Calculated properties

| Compound | Symmetry | System | Functional | Remark | Substitution energy [eV] |
|---|---|---|---|---|---|
| Sc3Ir2Ga3 | P31m | Hf substituting for Sc, 1 in 9 | r2SCAN+SOC | doubtful: it includes the strain energy of another functional's geometry | 0.01 |
| Ir3Ni4 | I4/mmm, no. 139 | substitutional Pt impurity at the Ir site (PtIr) (next to 8 Ir and 4 Ni), 1 in 15 | r2SCAN | - | 0.08 |
| Hf6CN5 | R-3 | P substituting for N (site 1 of 3), 1 in 20 | MACE-MPA-0 (machine-learned potential) | - | 3.02 |
| Sc2Ni2O7 | Fd-3m | Pd substituting for Ni, 1 in 8 | HSE06 | doubtful: two programs disagree under PBEsol | 1.24 |